Calculated properties

amorphous InGaZnO4 of low density (5.24 g/cm³), O atom (bonded to 2 In and 1 Ga at 1.85 to 2.15 Å), defect-free, quenched sample 5
functional: r2SCAN meta-GGA
remark: such values missed their lab check; a learned potential made the glass
¹⁷O NMR quadrupolar coupling parameter C_Q: 3.40 MHz
quadrupolar asymmetry parameter η_Q: 0.12